Computed values

HSE06 (partly with r2SCAN force constants) + T-matrix and Boltzmann transport predicts that a Be dopant on a C site in 3C-SiC (F-43m, no. 216) (q = +4, Be relaxed off-site to a vacancy–interstitial-like geometry, no electron–phonon scattering, defect density 1e20 cm⁻³) (remark: the same calculation in r2SCAN missed its lab check on dopants that give free carriers; the defect's scattering is probably a little low; from a small supercell, whose images affect the defect strongly) has an average inverse relaxation time for phonon-defect scattering at 2 THz (force-constant change ΔK only) of 0.31 ns⁻¹, an average inverse relaxation time for phonon-defect scattering at 3 THz (force-constant change ΔK only) of 2.0 ns⁻¹, an average inverse relaxation time for phonon-defect scattering at 4 THz (force-constant change ΔK only) of 10 ns⁻¹, an average inverse relaxation time for phonon-defect scattering at 6 THz (force-constant change ΔK only) of 280 ns⁻¹, an average inverse relaxation time for phonon-defect scattering at 8 THz (force-constant change ΔK only) of 150 ns⁻¹ and an average inverse relaxation time for phonon-defect scattering at 12 THz (force-constant change ΔK only) of 150 ns⁻¹.